Crystal & Space group & Case & Theory & Remark & Result \\
\hline
reaction [Mn(C2O4)(H2O)4] + C2O4²⁻ ⇌ [Mn(C2O4)2(H2O)2]²⁻ + 2 H2O in aqueous solution & - & ligand, in any protonation state: oxalate & ωB97M-V/C-PCM//B3LYP-D4 with no outer waters & the same calculation in ωB97M-V/SMD missed its lab check & log10 of the binding constant at 25 °C 12.7 \\
wurtzite Zn0.67Mg0.33O with 2.08% of the anions replaced by S & - & fully relaxed, one Zn32Mg16O47S SQS, lowest unconstrained polarization switching pathway found for 48 f.u. & r2SCAN+rVV10 & not checked against measurements; its saddle is one of uniform reversal & switching barrier 61.0 meV per formula unit \\
3C-CSi & F-43m & rhodium atom occupying a silicon lattice site (Rh_Si), 3C polytype, charge 0, spin 1/2, about C3v symmetry, nucleus: Rh with 4 C at 1.99 to 2.03 Å, part of the defect and with the most spin & HSE06 & - & net spin on the atom (in its Voronoi cell) 0.352 electrons; net p spin on the atom (in its PAW sphere) 0.045 electrons; net d spin on the atom (in its PAW sphere) 0.254 electrons \\
the aqueous equilibrium [Mn(C2H8N2)(H2O)4]²⁺ + C2H8N2 ⇌ [Mn(C2H8N2)2(H2O)2]²⁺ + 2 H2O & - & ligand, in any protonation state: ethylenediamine & r2SCAN-D4/SMD//B3LYP-D4 with no outer waters & the same calculation in ωB97M-V/SMD missed its lab check; the method's mean absolute error on like measurements is 10.1 log units & log10 of the binding constant at 25 °C 7.1 \\
(2×2) adatom and rest-atom reconstruction of bare Si(111) & - & surface Si atom (bonded to 3 Si, and to O of the adsorbate; 1.1 Å below the adsorbate-free surface's top heavy atom) beside reacted MoO2Cl2 (split into ClMoO2 (on Si) and Cl (on Si)), θ = 0.65 nm⁻² & r2SCAN ΔSCF on r2SCAN+rVV10 geometries & its lab check passed, but had no case like this; the real surface's full reconstruction is left out; other products may be lower & initial-state part of the Si 2p3/2 shift (relative to the substrate's own line) 0.66 eV \\
amorphous oxide with a metal composition of In:Ga:Zn = 1:3:2 & - & O atom (neighbours Ga at 1.87 Å (which has 4 O), Ga at 1.88 Å (4 O), In at 2.16 Å (5 O); 2.72 Å from the defect) at an O vacancy (charge +2; the missing O was bonded to 2 In and 1 Ga; nearest metals In at 2.2 Å, Ga at 2.8 Å, In at 3.0 Å, Zn at 3.2 Å and Ga at 3.3 Å) & r²SCAN & not checked against measurements; a learned potential made the glass; without the cell's charged background, about 0.2 eV higher per unit of positive charge; with the core hole its sign may differ & initial-state O 1s binding-energy shift (relative to its element's mean in the defect-free film) 0.78 eV; initial-state O 1s binding-energy shift (relative to the same atom without the defect) 0.78 eV \\
amorphous-phase In2O3 & - & O atom (bonded to 3 In; 3.48 Å from the defect) at interstitial H (charge -1; as a hydroxyl; nearest metals In at 2.5 Å, In at 2.6 Å, In at 2.8 Å, In at 2.8 Å and In at 3.0 Å) & LAK on r2SCAN geometries & such values missed their lab check; a learned potential made the glass; it may ionize in a larger cell; metals trap two of the electrons, and in HSE06 such forms are almost never as stable as charge +1; includes a lasting rearrangement of the glass & quadrupole coupling C_Q of ¹⁷O 1.65 MHz \\
the gas-phase oxidative addition Rh(Me-amd)(CO)2 + SiH2Cl2 → RhH(Me-amd)(SiHCl2)(CO)2 & - & Me-amd: N,N'-dimethylacetamidinate & r2SCAN-D4//ωB97X-D3(BJ) & the same calculation in ωB97M-V missed its lab check on transition metals' reaction enthalpies & reaction enthalpy at 298 K -36.1 kJ/mol \\
elementary step CH2CHCH* + * → CH2CCH* + H* on Rh(100) & - & - & harmonic transition-state theory on RPBE//rev-vdW-DF2 & - & log10 of the forward rate constant in s⁻¹ (200 °C) 11.2; log10 of the forward rate constant in s⁻¹ (300 °C) 11.5; log10 of the forward rate constant in s⁻¹ (400 °C) 11.8; log10 of the backward rate constant in s⁻¹ (300 °C, per site at unit coverages) 7.7 \\
hexagonal GaN & - & aluminum-boron pair (Al_Ga–B_Ga), q = +1, point group Cs & HSE06 at r2SCAN's lattice & further local modes may be missing & mean distance from B to 3 N neighbours (for the defect's B) 1.530 Å; mean distance from Al to 4 N neighbours (for the defect's Al) 1.884 Å \\
cubic AlAs & F-43m & Al-site Si at the 90° As-core Shockley partial, Burgers vector 1/6⟨112⟩, line along ⟨110⟩, glide plane (111), core structure: glide set, with the double-period reconstruction, one defect per 16.1 Å of line & HSE06 on r2SCAN geometries & the same calculation in r2SCAN missed its lab check in Si; includes the potential of a charged line, which depends on the cell & binding energy to the dislocation (positive if they attract, Fermi level 0.77 eV above the valence band) 0.02 eV; binding energy to the dislocation (positive if they attract, Fermi level 1.45 eV above the valence band) 1.55 eV \\
hcp Ru Σ13 (31-40)[0001] symmetric tilt grain boundary containing In & - & solute swapped for a Ru atom 0.9 Å from the plane of the boundary, one per 0.83 nm² of boundary area & r²SCAN & this method missed its lab check & segregation energy from a substitutional site in bulk Ru (negative if bound) -1.02 eV \\
the reaction N2H4* → NH2NH* + H* on Ir(211) precovered with 12.8 F per nm² & - & 1.09 nm² cell & rev-vdW-DF2 & this method missed its lab check on clean surfaces' barriers & reverse activation barrier from the separately adsorbed products 0.75 eV; energy of the transition state less that on the clean surface, both relative to the gas -0.49 eV \\
gaseous Ru(CO)3(PF3) & - & name: tricarbonyl(trifluorophosphine)ruthenium & G0W0@ωB97X-D3(BJ)//ωB97X-D3(BJ) & not checked against measurements & binding energy of occupied level 13 (counted from the highest, with levels of like energy grouped) 16.9 eV; binding energy of occupied level 14 (counted from the highest, with levels of like energy grouped) 17.1 eV; binding energy of occupied level 15 (counted from the highest, with levels of like energy grouped) 18.4 eV; binding energy of occupied level 16 (counted from the highest, with levels of like energy grouped) 18.9 eV; binding energy of occupied level 17 (counted from the highest, with levels of like energy grouped) 19.2 eV; binding energy of occupied level 18 (counted from the highest, with levels of like energy grouped) 19.4 eV \\
bare (010) β-Ga2O3 & - & surface Ga atom (bonded to 4 O; 1.8 Å below the adsorbate-free surface's top heavy atom) beside reacted Si2Cl6 (split into Cl4Si2 (on O) and 2 × Cl (on Ga)), θ = 0.73 nm⁻² & HSE06 ΔSCF on r2SCAN+rVV10 geometries & its lab check passed, but had no case like this; the surface is metastable, as it has a lower form; other products may be lower & core-level Ga 2p3/2 binding-energy shift (relative to the substrate's own line) 0.93 eV \\
Mo2C & Pbcn & B trapped at a vacancy of C, B next to 6 Mo & r²SCAN & - & vibrational energy ħω of B in the fixed host (lowest of three modes) 81 meV; vibrational energy ħω of B in the fixed host (middle of three modes) 85 meV; vibrational energy ħω of B in the fixed host (highest of three modes) 88 meV \\
InGaZnO4 & - & recoiling O atom, layered, Ga/Zn-ordered structure, axes b < a < c, bonded to 3 In and 1 Zn, 182-atom cell at 0 K, kicked along [-0.74 1 -0.52], 51° from pointing at a bonded neighbour, on a line that passes 0.7 Å from the Ga atom 3.8 Å ahead, one trajectory after a recoil of 17.2 eV & PBEsol on r2SCAN geometries & not checked against measurements; may be off, as a trajectory didn't conserve energy well; may depend on the k-points and the cell's size & potential energy over the perfect crystal's (at the trajectory's highest frame) 10.78 eV \\
SiH3N(CH3)2* dissociation into N(CH3)2* and SiH3* on Mo(111) & - & - & optB88-vdW//rev-vdW-DF2 & not checked against measurements & reaction energy (each species adsorbed separately) -1.24 eV \\
dangling orbital on arsenic back-bonded to two Ga atoms close to where Al2O3 meets the As-terminated (001) face of GaAs & - & 0.7 Å into the GaAs from interface 1, the upper As-terminated (001) face of GaAs against Al2O3, total charge 0, reaction: As-H → H in one of that atom's back bonds & HISS + transition-state theory with a kT/h prefactor & one path at one site in one model; the bonds that change differ from those named; not checked against measurements & log10 of the zero-point-corrected forward rate per second (at 125 °C) -8.5; log10 of the zero-point-corrected forward rate per second (at 400 °C) 0.5 \\
boron-doped amorphous silica (4 B per 15 Si, Si30B8O72 supercell) & - & reaction Si-O + H2 → Si-H + H-O of one molecule with one Si-O bond, attack at Si in 4-fold O coordination, leaving O attached to 1 B and 1 Si with a bond angle of 136°, at one 1.62 Å bond selected for a low-energy TS & rev-vdW-DF2 on r2SCAN+rVV10 geometries & not checked against measurements; the glass is a bond-switching model & energy of the molecule beside the bond before it reacts (relative to the free gas and the empty glass) -0.14 eV \\
the reaction H2* → 2 H* on Si-terminated IrSi(011) (axes b < a < c) precovered with 7.6 Si per nm² & - & 1.57 nm² cell & rev-vdW-DF2 & this method missed its lab check on clean surfaces' barriers; the clean surface was searched harder than the layer; the clean surface's value is doubtful; it binds differently on the clean surface & energy of the transition state less that on the clean surface, both relative to the gas -0.13 eV \\
cubic NiSi2 & Fm-3m & potassium diffusion via vacancies, occupying the Si lattice site, associated with a missing Si atom & optB86b-vdW on r2SCAN geometries & not checked against measurements & solute-vacancy binding energy (positive if they attract) 1.80 eV \\
amorphous In-Ga-Zn oxide (In:Ga:Zn = 10:1:1) & - & 12 O atoms (those within 4 Å of the defect) at interstitial H (charge -1; as H on metal; nearest metals Zn at 1.8 Å, In at 1.9 Å, In at 2.9 Å, In at 3.3 Å and In at 3.4 Å) & r²SCAN & not checked against measurements; a learned potential made the glass; the structure isn't a minimum in HSE06; usually not the lowest form at this charge; without the cell's charged background, about 0.2 eV higher per unit of positive charge & mean initial-state O 1s binding-energy shift (relative to the same atoms without the defect) -0.12 eV \\
an O vacancy near the interface of GeO2 on Ge(001) & - & 0.9 Å into the amorphous GeO2 from interface 2, at a site bonded to 2 Ge & HSE06 & one site in one model; one charge is only metastable; this method missed its lab check & transition level above valence band of Ge (+2/+1) -0.11 eV; transition level below conduction band of Ge (+2/+1) 0.78 eV; transition level above valence band of amorphous GeO2 (+2/+1) 3.08 eV; transition level below conduction band of amorphous GeO2 (+2/+1) 2.10 eV; transition level above valence band of Ge (+2/0) -0.91 eV; transition level below conduction band of Ge (+2/0) 1.58 eV \\
reaction Co(acac)2* → Co(CH3C(O)CHC(CH2)O)(acac)* + H* on Si-terminated CoSi2(111) precovered with 5.4 Cl per nm² & - & 1.49 nm² cell, acac: acetylacetonate & rev-vdW-DF2 & - & C-H distance in the transition state (breaking bond) 1.45 Å; magnitude of the transition state's imaginary frequency (rigid slab) 927 cm-1; net Bader charge on the adsorbate in the transition state -0.92 e; zero-point correction to the forward barrier -0.13 eV \\
AlN(0001), with OH on three in four of the top Al atoms and H2O on the rest & - & O atom (in C2H3O2; bonded to C; accepting 2 H bonds from O) of reacted acetic acid (split into C2H3O2 (on Al) and H (on O)), coverage 1.00 per nm² & r2SCAN+rVV10 & the slab has an unscreened polarization field; the surface is metastable, as it has a lower form; other products may be lower & bond length O-C 1.24 Å; shortest hydrogen-bond length from H to its acceptor (accepted from O) 1.50 Å; height above the adsorbate-free surface's top heavy atom 1.6 Å \\
a free-standing (010) film of 4 cation layers cut from antipolar orthorhombic (Pbca) Hf0.5Zr0.5O2 & - & indexed on a 10.0 × 5.2 × 5.1 Å cell, Hf and Zr in alternate planes, bare & HSE06 on r2SCAN+rVV10 geometries & not checked against measurements; it may have no barrier to the lower form; only metastable & surface energy (mean of both faces) 1.60 J/m²; energy relative to the bulk monoclinic (P21/c) phase 690.8 meV per cation; magnitude of the difference between its faces' vacuum levels 0.02 eV \\
alpha-Al2O3 & R-3c & yttrium-zinc pair (Y_Al–Zn_Al), charge 0, spin 1/2, about C1 symmetry, nucleus: O with 3 Al at 1.87 to 1.98 Å, with the most spin & HSE06 & - & principal ¹⁷O hyperfine value (smallest in size) 57.7 MHz; principal ¹⁷O hyperfine value (middle in size) 57.9 MHz; principal ¹⁷O hyperfine value (largest in size) -268 MHz; core-polarization part of the isotropic ¹⁷O hyperfine coupling 91.6 MHz \\
pristine (-111) facet of m-HfO2 & - & surface Hf atom (bonded to 5 O, and to C of the adsorbate; 1.0 Å below the adsorbate-free surface's top heavy atom) beside reacted CF2 (split into CF (on Hf and O) and F (on Hf)), θ = 0.76 nm⁻² & HSE06 ΔSCF on r2SCAN+rVV10 geometries & its lab check passed, but had no case like this; its calibration, in a metal, may not carry over; other products may be lower; less sure for a transition metal in a compound & core-level Hf 4f7/2 binding energy (from the vacuum level of the adsorbate-free surface, calibrated to one measured line) 21.51 eV \\
excess argon atom in a-TiSi & - & in one cell, at the most stable site, with nearby atoms Ti 2.50, Ti 2.67, Si 3.13 Å away & r²SCAN & a most stable site has a host atom moved to another place, and a lower one may have been missed; a learned potential made the glass & Bader charge of Ar -0.16 e; rough partial volume of Ar 45.8 Å³; largest displacement of a host atom (one of Si) 1.84 Å \\
bare θ-TaN(0001), ending in Ta & - & surface Ta atom (bonded to 3 N, and to 2 C, O and Mo of the adsorbate; level with the adsorbate-free surface's top heavy atom) beside reacted Mo(CO)6 (split into C5MoO5 (on Ta) and CO (on Ta)), θ = 1.12 nm⁻² & RPBE ΔSCF on r2SCAN+rVV10 geometries & its lab check passed, but had no case like this; the surface is metastable, as it has a lower form; its calibration, in a metal, may not carry over; other products may be lower & core-level Ta 4f7/2 binding energy (from the Fermi level, calibrated to one measured line) 23.22 eV \\
γ-InSe (R3m) doped with Cd on 2% of the In sites (3.4×10²⁰ cm⁻³) & - & bulk layered crystal, periodic neutral dopants, site beside 3 Se and 1 In (upper half of its layer, along z), undoped r2SCAN+rVV10 lattice, site symmetry 3m, no SOC & TASK on r2SCAN+rVV10 geometries & not checked against measurements; another form is close in energy, and other methods may prefer it & band velocity relative to the undoped band's (corrected for the array's band folding, at the Fermi surface) 0.98; spectral weight kept by the unfolded band (at the Fermi surface) 88 %; share of the band on Cd (at the Fermi surface) 2.8 %; share of the band on the replaced atom before doping (at the Fermi surface) 0.5 % \\